DFT results

- SnGe₃ (P4̄m2, tetragonal), +1.12% shear strain between [110] and [001]: DFT (PBEsol) mean density of states in a window of roughly ±0.2 eV centred on EF 0.061 states/eV per atom, E(ε) − E(0) 0.451 meV atom⁻¹, tangential stress 0.500 GPa
- CaCuGaAl₂ (I4mm, tetragonal): r2SCAN meta-GGA mean density of states in a window of roughly ±0.2 eV centred on EF 0.320 states/eV per atom, free-carrier plasma energy averaged over all directions 5.862 eV, intraband plasma energy for polarisation parallel to the basal plane 5.752 eV, Drude plasma frequency for light polarized along c 6.075 eV, direction-averaged resistivity scaling figure of merit (ρ0λ) 12.92 10⁻¹⁶ Ω m², in-plane ρλ product 13.21 10⁻¹⁶ Ω m²
- CoZrF6 (R-3): DFT-LDA mean density of states in a window of roughly ±0.2 eV centred on EF 0.923 states/eV per atom, spin polarisation in the vicinity of the Fermi level -100 %, max. atomic spin moment ms 2.757 μ_B
- Ti₃Ir₂Pd (P4/mmm, tetragonal): r2SCAN meta-GGA mean density of states in a window of roughly ±0.2 eV centred on EF 1.038 states/eV per atom, free-carrier plasma energy averaged over all directions 4.635 eV, intraband plasma energy for polarisation parallel to the basal plane 5.019 eV, Drude plasma frequency for light polarized along c 3.752 eV, direction-averaged resistivity scaling figure of merit (ρ0λ) 8.872 10⁻¹⁶ Ω m², in-plane ρλ product 7.509 10⁻¹⁶ Ω m²
- SrPtGe3 (I4mm): optB88-vdW mean density of states in a window of roughly ±0.2 eV centred on EF 0.355 states/eV per atom
- AgZn₄Al₂ (C2/m, monoclinic): HSE06 hybrid DFT (remark: doubtful) mean density of states in a window of roughly ±0.2 eV centred on EF 0.302 states/eV per atom
- Heusler TiRu₂Sn: LDA (VWN) mean density of states in a window of roughly ±0.2 eV centred on EF 0.150 states/eV per atom, mean carrier speed at the Fermi energy 2.123 10⁵ m/s
- ScMoSnN (P3̄m1, trigonal): r2SCAN meta-GGA mean density of states in a window of roughly ±0.2 eV centred on EF 0.535 states/eV per atom
- HfAl₂Mn₃ (P4/mmm, tetragonal), +1.8% shear strain between [100] and [001]: r2SCAN meta-GGA mean density of states in a window of roughly ±0.2 eV centred on EF 0.621 states/eV per atom, spin polarisation in the vicinity of the Fermi level -31.72 %, max. atomic spin moment ms 3.464 μ_B, E(ε) − E(0) 1.692 meV atom⁻¹, tangential stress 1.976 GPa
- copper germanium sulphide (Cu₂GeS₃) (Imm2, orthorhombic), +2.4% uniaxial strain along [001], other dimensions held: DFT (PBEsol) mean density of states in a window of roughly ±0.2 eV centred on EF 0.101 states/eV per atom, E(ε) − E(0) 3.573 meV atom⁻¹, applied uniaxial stress (σ > 0 for tension) 2.610 GPa
- L11-ordered AuCu: HSE06 hybrid DFT mean density of states in a window of roughly ±0.2 eV centred on EF 0.245 states/eV per atom, mean carrier speed at the Fermi energy 13.59 10⁵ m/s, energy difference ΔE with respect to the I41/amd phase 48.50 meV atom⁻¹
- CdV₂Te₄ (C2/m, monoclinic): r2SCAN meta-GGA mean density of states in a window of roughly ±0.2 eV centred on EF 0.164 states/eV per atom, spin polarisation in the vicinity of the Fermi level 70.30 %, max. atomic spin moment ms 2.209 μ_B
- SnVGe2 (Pmc21): HSE06 hybrid DFT (remark: doubtful) mean density of states in a window of roughly ±0.2 eV centred on EF 0.534 states/eV per atom
- TiSnTe₄ (P3m1, trigonal): TM mean density of states in a window of roughly ±0.2 eV centred on EF 0.479 states/eV per atom
- MnSe2 (P63/mmc), on the lattice of VSe2: r²SCAN+SOC mean density of states in a window of roughly ±0.2 eV centred on EF 0.310 states/eV per atom, max. atomic spin moment ms 3.417 μ_B, maximum absolute m_orb over all atomic sites 0.024 μ_B [experiment: unstrained MnSe2 (cubic, Pa-3): ordered moment = 5 μB (for Mn, 4.2 K)]
- Au₃Ge (Pm3̄m, cubic): r2SCAN meta-GGA mean density of states in a window of roughly ±0.2 eV centred on EF 0.279 states/eV per atom
- FeCo₂Pb (Fm3̄m, cubic): HSE06 hybrid DFT mean density of states in a window of roughly ±0.2 eV centred on EF 0.385 states/eV per atom, spin polarisation in the vicinity of the Fermi level -42.70 %, Voigt–Reuss–Hill shear modulus 55.96 GPa, Hill Young's modulus EH 139.7 GPa, C11 150.6 GPa, C12 63.21 GPa
- ScMo₂Si₂ (P4/mbm, tetragonal), on the lattice of ScNb2Si2: DFT-LDA mean density of states in a window of roughly ±0.2 eV centred on EF 0.700 states/eV per atom
- MgLu₂Al₇ (P4̄m2, tetragonal): WC (remark: doubtful) mean density of states in a window of roughly ±0.2 eV centred on EF 0.377 states/eV per atom
- AuInTe4 (C2/m), +1.5% biaxial strain in the (001) plane: DFT (PBEsol) mean density of states in a window of roughly ±0.2 eV centred on EF 0.552 states/eV per atom, E(ε) − E(0) 5.211 meV atom⁻¹, direction-averaged in-plane stress σip (positive for tension) 1.988 GPa
- Rh₂NiInB (P4/mmm, tetragonal): HSE06 hybrid DFT (remark: doubtful: the average over energy may be far from the value at the Fermi level itself, and can even change the other way) mean density of states in a window of roughly ±0.2 eV centred on EF 0.092 states/eV per atom
- PbGe (P3m1, trigonal): LAK mean density of states in a window of roughly ±0.2 eV centred on EF 0.359 states/eV per atom
- PdAuAgSn (I-4m2): r2SCAN meta-GGA mean density of states in a window of roughly ±0.2 eV centred on EF 0.342 states/eV per atom, mean carrier speed at the Fermi energy 10.04 10⁵ m/s
- V₆AlSn (Pm3̄, cubic): OFR2 mean density of states in a window of roughly ±0.2 eV centred on EF 1.770 states/eV per atom